First-principles data

near-interface Sn_Ga plus H in an a-Al2O3/a-InGa3Zn2O8 stack, 6.3 Å into the amorphous InGa3Zn2O8 from interface 1 by TASK (remark: one site in one model; a metastable level in HSE06; the same calculation in HSE06 missed its lab check) -> transition level above valence band of amorphous InGa3Zn2O8 (+1/0) 1.55 eV
Ga vacancy close to the interface between an amorphous HfO2 layer and the amorphous InGa3Zn2O8 beneath it, 3.0 Å into the amorphous InGa3Zn2O8 from interface 1 by HISS (remark: one site in one model; a metastable level in HSE06; the defect moves or rebonds away from this site; includes a wider rearrangement of the stack; the same calculation in HSE06 missed its lab check) -> transition level above valence band of amorphous InGa3Zn2O8 (+2/+1) 1.66 eV, transition level above valence band of amorphous InGa3Zn2O8 (+1/0) 1.49 eV